{"formula": "SrRh2Ge2", "sg": "P4/nmm", "xc": "r2SCAN", "formation enthalpy [eV/atom]": -0.76}